formula	system	functional	remark	result
Ru(0001) surface with a (2×2) overlayer of O in hcp hollows at 0.25 ML coverage	band of the C-H stretch of CH3 bonded to C (the higher in wavenumber of 2 such; one mode per cell) at the reacting site after the step ZnEt2 → ZnEt* + Et*, simulation cell of 1.0 nm²	r2SCAN+rVV10	not checked against measurements; the product may have lower forms	infrared intensity per cell for polarization perpendicular to the surface 0.7 km/mol
α-cristobalite SiO2(101) slab bearing 4.9 single silanols (≡Si-OH) per square nanometer of surface	band of the bend of OH bonded to Hf and Si (one mode per cell) at the reacting site after the step O-HfCl3* + H2O2 → O-HfCl2(OOH)* + HCl (earlier: HfCl4 binds at O-H and loses Cl as HCl), simulation cell of 1.6 nm²	GGA-PBEsol	not checked against measurements; the product may have lower forms	infrared intensity per cell for polarization perpendicular to the surface 100 km/mol
Si(001)-2×1 surface without adsorbates	band of the Ge-Si stretch of SiH bonded to two Cl and Ge (one mode per cell) at the reacting site after the step SiH2Cl2(g) → SiHCl2* + H* (at the two atoms of one dimer (bare Ge and bare Ge)), simulation cell of 2.4 nm²	GGA-PBEsol	not checked against measurements; the product may have lower forms	infrared intensity per cell for polarization perpendicular to the surface 0.1 km/mol
hydroxylated (0001) surface of α-Al2O3 at a bridging OH coverage of 15.3 nm⁻²	band of the O-H stretch of hydrogen-bonded OH bonded to two Al (one mode per cell) at the reacting site after the step O-H* + RuCp2 → O-Ru(C5H5)* + CpH, simulation cell of 1.4 nm²	rev-vdW-DF2	not checked against measurements; the product may have lower forms	infrared intensity per cell for polarization perpendicular to the surface 0.2 km/mol
amorphous InGaZnO4 surface carrying 6.9 × 10¹⁴ OH/cm²	band of the symmetric Si-O stretch of O bonded to Ga and Si (mixed with the Ga-O stretch of O bonded to Ga and Si; one mode per cell) at the reacting site after the step O-H* + O-SiH2(NHtBu)* → (O)2SiH2* + tBuNH2 (earlier: SiH2(NHtBu)2 binds at O-H and loses NHtBu as tBuNH2), simulation cell of 1.2 nm²	GGA-PBEsol	not checked against measurements; one small patch, and a learned potential made the glass; the product may have lower forms	infrared intensity per cell for polarization perpendicular to the surface 6.7 km/mol
(10-10)-oriented β-Si3N4 with 4.5 NH2 and 4.5 NH surface species per nm²	band of the umbrella of CH3 bonded to N (6 modes per cell) at the reacting site after the step N-H* + Hf(NMe2)4 → N-Hf(NMe2)3* + HNMe2, simulation cell of 1.3 nm²	GGA-PBEsol	not checked against measurements; the product may have lower forms; rough, from few k-points	infrared intensity per cell, sum of the two in-plane polarizations 17 km/mol
bare Mo(110)	band of the skeletal bend at CH bonded to two C and three Mo (the 2nd highest in wavenumber of 5 such; 2 modes per cell) at the reacting site after the step Pt(MeCp)Me3 → Pt(MeCp)Me2* + Me*, 1.1 nm² cell	r2SCAN+rVV10	not checked against measurements; other bonds also changed, which the equation doesn't show; the product may have lower forms	infrared intensity per cell for polarization perpendicular to the surface 2.5 km/mol
clean Al(111)	band of the Al-O stretch of O bonded to Al and Mo (mixed with the antisymmetric Al-O stretch of O bonded to three Al; one mode per cell) at the reacting site after the step MoO2Cl2 → MoOCl2* + O*, simulation cell of 1.1 nm²	GGA-PBEsol	not checked against measurements; the product may have lower forms	infrared intensity per cell for polarization perpendicular to the surface 0.0 km/mol
Ge(001)-2×1 surface without adsorbates	band of the symmetric As-H stretch of AsH2 bonded to Ge (one mode per cell) at the reacting site after the step AsH3(g) → AsH2* + H* (at the two atoms of one dimer (bare Ge and bare Ge)), simulation cell of 2.6 nm²	GGA-PBEsol	not checked against measurements; the product may have lower forms	infrared intensity per cell for polarization perpendicular to the surface 0.0 km/mol
W(110), with half a layer of O in threefold hollows (2×1)	band of the antisymmetric deformation of CH3 bonded to N (mixed with the umbrella of CH3 bonded to N; 4 modes per cell) at the reacting site after the step SiMe3(NMe2) → SiMe3* + NMe2*, 1.1 nm² cell	rev-vdW-DF2	not checked against measurements; the product may have lower forms	infrared intensity per cell for polarization perpendicular to the surface 0.5 km/mol
amorphous Ta2O5 with 4.7 OH per nm²	band of the Ta-O stretch of OH bonded to Ta (the lower in wavenumber of 2 such; one mode per cell), 1.3 nm² cell	r2SCAN+rVV10	not checked against measurements; one small patch, and a learned potential made the glass; less sure, as it couples to atoms that were held	infrared intensity per cell for polarization perpendicular to the surface 30 km/mol
hydroxylated monoclinic HfO2(-111), with 2.3 terminal OH and 2.3 bridging OH per nm²	band of the Hf-O stretch of OH bonded to two Hf (mixed with the bend of OH bonded to two Hf; one mode per cell) at the reacting site after the step O-H* + O-Hf(OH)3* → (O)2Hf(OH)2* + H2O (earlier: HfCl4 binds at O-H and loses Cl as HCl, then H2O replaces the grafted group's Cl with OH, releasing HCl (three times)), 1.3 nm² cell	rev-vdW-DF2	not checked against measurements; the product may have lower forms	infrared intensity per cell for polarization perpendicular to the surface 30 km/mol